Calculated properties

At the DFT (r2SCAN) level, trigonal MgCdZn4Te6 (space group P3m1) shows an atomic volume of 30 Å³/atom.
At the PBEsol+DMFT level, PbCu2O3 (space group Pmmn) shows a largest long-lived d-shell local moment in the paramagnetic state of 0.790 Bohr magnetons and a largest instantaneous d-shell magnetic moment of 0.923 Bohr magnetons.